DFT results

cubic Li-Pt compound LiPt3 (space group Pm-3m), cell parameters taken from ErPt3 / DFT (r2SCAN) (remark: doubtful) / density of states within about 0.2 eV of the Fermi energy: 0.759 states/eV per atom / average Fermi velocity: 4.152 10⁵ m/s
orthorhombic Pd-Pt-Au-Zn compound Pd2PtAuZn (space group Cmcm) / HSE12s / V/N: 15.1 Å³/atom
ScTaMoIr (space group F-43m) / DFT (r2SCAN) / density of states within about 0.2 eV of the Fermi energy: 0.973 states/eV per atom / average Fermi velocity: 3.317 10⁵ m/s / Hill-averaged shear modulus G_H: 90.49 GPa / Young's modulus E in the Hill approximation: 237.2 GPa / elastic stiffness c11: 359.8 GPa / elastic stiffness c12: 133.8 GPa
monoclinic gadolinium cobalt carbide GdCoC2 (space group Cc) / hybrid DFT (HSE06) / magnetic moment per atom: 1.75 μ_B/atom
orthorhombic Ta-Nb-Mo compound Ta5NbMo6 (space group Immm) / DFT (LDA) / density of states within about 0.4 eV of the Fermi energy: 0.729 states/eV per atom
trigonal nickel rhodium fluoride NiRhF6 (space group P-31c) / GAM / density of states within about 0.4 eV of the Fermi energy: 0.652 states/eV per atom / DOS spin polarization near E_F: -73.58 % / max. atomic spin moment m_s: 1.723 Bohr magnetons
orthorhombic GeSnC (space group Ima2) / DFT (r2SCAN) / crystallographic density D_x: 6.287 g/cc / average nearest-neighbor distance ⟨d_NN⟩: 2.028 Å / lattice parameter a: 2.738 Å / b: 6.068 Å / c: 12.93 Å / mean radius of the first coordination shell around the tin site: 2.487 Å
cubic sodium calcium antimonide NaCaSb (space group F-43m) / HSE06+BSE / binding energy of the lowest zero-momentum exciton: 0.272 eV